DFT results

* unsupported (101) thin film of polar orthorhombic HfO2 (space group Pmn21) with a thickness of 6 metal-atom layers, indexed on a 3.4 × 5.1 × 3.8 Å cell, 1×2 cell, with 1 × (O²⁻ added on the positive face and O²⁻ taken off on the negative face) per 52 Å² cell: HSE06 on r2SCAN+rVV10 geometries (remark: not checked against measurements) energy of the parent bulk crystal relative to the bulk monoclinic (P21/c) phase 135.6 meV per cation
* slab model of the orthorhombic Pca21 ZrO2 (010) surface (free-standing, 2 cation layers), bulk P along [001], 2 surface oxygen per face per 27 Å² cell replaced, each by 2 fluorine atoms: LDA on r2SCAN+rVV10 geometries (remark: not checked against measurements) energy of the parent bulk crystal relative to the bulk monoclinic (P21/c) phase 40.1 meV per cation
* a free-standing (110) film of 6 cation layers cut from tetragonal (P42/nmc) Hf0.5Zr0.5O2, indexed on a 3.6 × 3.6 × 5.2 Å cell, Hf and Zr in alternate planes, with 1 × (O replaced by NH) on each face per 26 Å² cell: one-shot HSE06 on r2SCAN+rVV10 orbitals and geometries (remark: not checked against measurements) energy of the parent bulk crystal relative to the bulk monoclinic (P21/c) phase 125.9 meV per cation